HfMoSi2C4 (P3m1, No. 156), -1% (0001) biaxial strain by r²SCAN (remark: doubtful) => electronic DOS in a window of about ±0.2 eV centered on the Fermi energy 0.238 states/eV per atom
MnRh (Pm-3m) by GGA-PBEsol => electronic DOS in a window of about ±0.2 eV centered on the Fermi energy 0.768 states/eV per atom, average v_F 4.129 10⁵ m/s, spin polarization ratio near the Fermi energy 77.25 %, largest local spin magnetic moment μ_spin 3.377 Bohr magnetons [experiment: MnRh (tetragonal CuAu (L1_0) type, P4/mmm): ordered moment 2.3 μB (for Mn, 77 K, neutron diffraction)]
CoCl2, sheet, -0.75% uniaxial strain along a shortest lattice vector by PW91 => magnetic moment 1.00 μ_B/atom
ZrGe2SiS8 (C2/m, No. 12) by SevenNet-0 (machine-learned potential) (remark: doubtful: it relaxed to a cell whose proportions differ from the given one's by over 8%) => B_0 55 GPa
GaAlNP (Pmm2, No. 25) by MACE-MPA-0 (machine-learned potential) => formation energy -0.54 eV atom⁻¹
HfCoPdSi2 (Cmme, No. 67) by PET-OMat-S (machine-learned potential) => B_0 170 GPa
SnGe4STe4 (R3m, No. 160), under uniaxial strain of +0.5% in the [11-20] direction by rev-vdW-DF2 => conduction-band effective mass 0.26 m₀
HfTa4C5 (tetratantalum hafnium pentacarbide) (Immm, No. 71) by GGA-PBE => V/N 11.5 A^3/atom